DFT results

Li2PtBr6 in P-31m by MACE-MPA-0+D3(BJ) (machine-learned potential) => bulk modulus 14 GPa